According to a mean-field microkinetic model on r2SCAN+rVV10//rev-vdW-DF2 (worse than guessing on published processes), an AB-type thermal ALD process for Rh on Rh(211) (A = Rh(cod)Cp, B = H2O) (doses: 10 Pa for 2 s then 100 Pa for 10 s, with 5 s purges, cod: 1,5-cyclooctadiene) (remark: this model missed its lab check; every site acts as a step edge in the model; the precursor already loosens a ligand as it lands; the model has no sink for the precursor's carbon, so any that stays limits growth; the slab's lower magnetic state isn't used; no growth of Rh, with solid C favoured; that may be false, as this functional puts deposition too far uphill; not yet steady) has a net Rh atom uptake per ALD cycle at 200 °C of 0.00 atoms/nm².